{"compound": "PdTi2HfN", "space_group": "P4/mmm", "method": "r2SCAN meta-GGA", "states at the Fermi level [per eV per atom]": 0.47}